Computed values

formula, symmetry, system, method, result
orthorhombic GaIn2P3, "Imm2, no. 44", -, MACE-MPA-0+D3(BJ) (machine-learned potential), E_form -0.24 eV atom⁻¹
tetragonal Si3GeSn2, "I-4m2, no. 119", "(100) facet, 8.3 Å slab, dangling bonds saturated with H", DFT (PBEsol), electron affinity 3.66 eV
YCu, Pm-3m, "neutral Cu vacancy, 32-atom cell", r2SCAN meta-GGA, density of states within about 0.4 eV of the Fermi energy 0.659 states/eV per atom
orthorhombic MoW, "Cmme, no. 67", "(010) facet, 6.7-Å-thick slab", DFT (PBEsol), mean nearest-neighbour distance 2.658 Å; z_max − z_min of the slab's atomic positions 4.309 Å; separation of the closest pair of atoms 2.650 Å
hieratite (potassium fluorosilicate), -, "(110) facet, 11.4-Å-thick slab", DFT-LDA, ionization energy 8.38 eV
CdI2-type MgBr2, P-3m1, "sheet, 4 layers", PBE+D3(BJ), electron affinity 2.72 eV
orthorhombic W2Nb, "Fmmm, no. 69", "(100) facet, 8.0-Å-thick slab", DFT (PBE), surface formation energy 3.44 J/m2
monoclinic BiSbSeTe2, "P2_1/m, no. 11", "freestanding sheet, 1 ML", r2SCAN+rVV10, ionization energy 5.32 eV